First-principles data

r²SCAN+rVV10 predicts that Pca2₁ Hf0.25Zr0.75O2 with 6.25% Si on the cation sites (zero stress, one Zr23Hf7Si2O64 SQS supercell, coherent switching path through the t-phase) (remark: not checked against measurements; a more distorted form of the stress-free polar phase is lower) has an energy of the reversed state relative to the start, with the dopants left in place of 14.7 meV per formula unit and a spontaneous polarization (half the charge switched along c) of 40.0 μC/cm².
DFT (LDA) predicts that polar orthorhombic (Pca21) HfO2 with Y on 6.25% of the cation sites and compensating vacancies on 1.56% of the O sites ((111) film at +1% biaxial strain, one quasi-random Hf30Y2O63 cell, uniform polarization reversal with the polar and spacer layers swapping roles) (remark: not checked against measurements) has an energy of the reversed state relative to the start, with the dopants left in place of 15.6 meV per formula unit and a spontaneous polarization (half the charge switched along c) of 49.1 μC/cm².
DFT (LDA) predicts that Hf0.5Zr0.5O2 in the polar orthorhombic Pca2_1 structure with Se substituted on 3.12% of the anion sites (σ = 0, one Hf16Zr16O62Se2 SQS supercell, coherent polarization reversal with polar/spacer layer exchange) (remark: not checked against measurements) has an energy of the reversed state relative to the start, with the dopants left in place of 48.5 meV per formula unit and a spontaneous polarization (half the charge switched along c) of 62.4 μC/cm².